bond-breaking step C$_2$H$_4$* → CH$_2$CH* + hydrogen adatom on ruthenium (0001) with a preadsorbed CH density of 9.8 nm⁻², A = 1.02 nm² by harmonic transition-state theory on rev-vdW-DF2 (remark: this method missed its lab check on clean surfaces' barriers) → log10 of the forward rate constant in s⁻¹ at 200 °C 8.7, log10 of the forward rate constant in s⁻¹ at 300 °C 9.5, log10 of the forward rate constant in s⁻¹ at 400 °C 10.0, log10 of the site-normalized backward rate constant in s⁻¹ at unit coverages, 300 °C 5.9
reaction Mo((CH3)3CN)2(N(CH3)2)2* + O* → Mo(CH3C(CH2)(CH3)N)((CH3)3CN)(N(CH3)2)2* + OH* on Mo(110) precovered with 4.6 O per nm², A = 1.75 nm² by harmonic transition-state theory on rev-vdW-DF2 (remark: this method missed its lab check on clean surfaces' barriers; may be too fast, as any rise to the separated fragments isn't counted) → log10 k$_{fwd}$ (s⁻¹ per site, unit coverages) at 200 °C -6.6, log10 k$_{fwd}$ (s⁻¹ per site, unit coverages) at 300 °C -3.3, log10 k$_{fwd}$ (s⁻¹ per site, unit coverages) at 400 °C -1.0